[r²SCAN] Sn12CaNa10 [I-43m, No. 217]: EFG tensor eigenvalue V_zz for Ca = 0.00 ×10²¹ V/m², EFG tensor eigenvalue V_zz for Sn = -8.39 ×10²¹ V/m², EFG asymmetry parameter η at the Sn site = 0.76
[r²SCAN] Cs3Ga2F9 [P63/mmc]: EFG tensor eigenvalue V_zz for Ga = 2.84 ×10²¹ V/m², EFG asymmetry parameter η at the Ga site = 0.00, modulus of the gallium nuclear quadrupole coupling e²Qq/h = 11.7 MHz, highest nuclear quadrupole resonance frequency of gallium = 5.87 MHz
[r²SCAN] Ag2Ir2Y5 [Cmce, No. 64]: EFG tensor eigenvalue V_zz for Ag = -4.54 ×10²¹ V/m², EFG asymmetry parameter η at the Ag site = 0.58
[r²SCAN] Pd4La2CaAs4 [Pmmm, No. 47]: EFG tensor eigenvalue V_zz for Ca = 1.24 ×10²¹ V/m², EFG asymmetry parameter η at the Ca site = 0.42, modulus of the calcium nuclear quadrupole coupling e²Qq/h = 1.22 MHz, highest nuclear quadrupole resonance frequency of calcium = 0.257 MHz, EFG tensor eigenvalue V_zz for La = 1.78 ×10²¹ V/m², EFG asymmetry parameter η at the La site = 0.11
[r2SCAN+U] MoYbSr2O6 [P2_1/c, No. 14]: EFG tensor eigenvalue V_zz for Sr = -4.81 ×10²¹ V/m², EFG asymmetry parameter η at the Sr site = 0.32, modulus of the strontium nuclear quadrupole coupling e²Qq/h = 35.5 MHz, highest nuclear quadrupole resonance frequency of strontium = 5.86 MHz, EFG tensor eigenvalue V_zz for Mo = 8.21 ×10²¹ V/m², EFG asymmetry parameter η at the Mo site = 0.32
[r2SCAN+rVV10] C13H6CrO5 [P-1, No. 2]: EFG tensor eigenvalue V_zz for Cr = 2.50 ×10²¹ V/m², EFG asymmetry parameter η at the Cr site = 0.17, modulus of the chromium nuclear quadrupole coupling e²Qq/h = 9.06 MHz, highest nuclear quadrupole resonance frequency of chromium = 4.55 MHz
[r2SCAN+rVV10] Bi3YLa3 [P2_13, No. 198]: EFG tensor eigenvalue V_zz for Y = -0.04 ×10²¹ V/m², EFG tensor eigenvalue V_zz for Bi = 18.6 ×10²¹ V/m², EFG asymmetry parameter η at the Bi site = 0.71, modulus of the bismuth nuclear quadrupole coupling e²Qq/h = 190 MHz, highest nuclear quadrupole resonance frequency of bismuth = 30.3 MHz
[r2SCAN+rVV10] LaCu2Sb2O4S2 [I4/mmm]: EFG tensor eigenvalue V_zz for O = 8.72 ×10²¹ V/m², EFG asymmetry parameter η at the O site = 0.94, modulus of the oxygen nuclear quadrupole coupling e²Qq/h = 5.40 MHz, highest nuclear quadrupole resonance frequency of oxygen = 1.44 MHz, EFG tensor eigenvalue V_zz for S = -4.22 ×10²¹ V/m², EFG asymmetry parameter η at the S site = 0.00
[r²SCAN] SnCu4Sr2As3 [P-4m2, No. 115]: EFG tensor eigenvalue V_zz for Sr = 2.20 ×10²¹ V/m², EFG asymmetry parameter η at the Sr site = 0.68, modulus of the strontium nuclear quadrupole coupling e²Qq/h = 16.2 MHz, highest nuclear quadrupole resonance frequency of strontium = 2.60 MHz, EFG tensor eigenvalue V_zz for Sn = -27.1 ×10²¹ V/m², EFG asymmetry parameter η at the Sn site = 0.00
[r2SCAN+U] Nb3W(PO4)6 [R3]: EFG tensor eigenvalue V_zz for W = 1.58 ×10²¹ V/m², EFG asymmetry parameter η at the W site = 0.00
[r²SCAN] CaSbF5 [Cc, No. 9]: EFG tensor eigenvalue V_zz for Ca = 3.03 ×10²¹ V/m², EFG asymmetry parameter η at the Ca site = 0.26, modulus of the calcium nuclear quadrupole coupling e²Qq/h = 2.99 MHz, highest nuclear quadrupole resonance frequency of calcium = 0.637 MHz, EFG tensor eigenvalue V_zz for Sb = -25.8 ×10²¹ V/m², EFG asymmetry parameter η at the Sb site = 0.38
[r²SCAN] TaSr3LiO6 [R-3c, No. 167]: EFG tensor eigenvalue V_zz for O = -0.85 ×10²¹ V/m², EFG asymmetry parameter η at the O site = 0.37, modulus of the oxygen nuclear quadrupole coupling e²Qq/h = 0.528 MHz, highest nuclear quadrupole resonance frequency of oxygen = 0.154 MHz
[r²SCAN] marcasite-type RuN2: EFG tensor eigenvalue V_zz for Ru = 18.5 ×10²¹ V/m², EFG asymmetry parameter η at the Ru site = 0.77, modulus of the ruthenium nuclear quadrupole coupling e²Qq/h = 206 MHz, highest nuclear quadrupole resonance frequency of ruthenium = 56.6 MHz, EFG tensor eigenvalue V_zz for N = -3.92 ×10²¹ V/m², EFG asymmetry parameter η at the N site = 0.90
[r²SCAN] Ca2HgAsP [Cmc21]: EFG tensor eigenvalue V_zz for As = -15.0 ×10²¹ V/m², EFG asymmetry parameter η at the As site = 0.97, modulus of the arsenic nuclear quadrupole coupling e²Qq/h = 112 MHz, highest nuclear quadrupole resonance frequency of arsenic = 64.4 MHz, EFG tensor eigenvalue V_zz for P = -6.92 ×10²¹ V/m², EFG asymmetry parameter η at the P site = 0.46
[r²SCAN] InPdLu [P-62m, No. 189]: EFG tensor eigenvalue V_zz for Lu = 7.47 ×10²¹ V/m², EFG asymmetry parameter η at the Lu site = 0.10, modulus of the lutetium nuclear quadrupole coupling e²Qq/h = 630 MHz, highest nuclear quadrupole resonance frequency of lutetium = 135 MHz, EFG tensor eigenvalue V_zz for In = -6.76 ×10²¹ V/m², EFG asymmetry parameter η at the In site = 0.98
[r²SCAN] Zn11MgSc [C2/m, No. 12]: EFG tensor eigenvalue V_zz for Sc = 1.05 ×10²¹ V/m², EFG asymmetry parameter η at the Sc site = 0.57, modulus of the scandium nuclear quadrupole coupling e²Qq/h = 5.58 MHz, highest nuclear quadrupole resonance frequency of scandium = 1.15 MHz, EFG tensor eigenvalue V_zz for Mg = 0.78 ×10²¹ V/m², EFG asymmetry parameter η at the Mg site = 0.62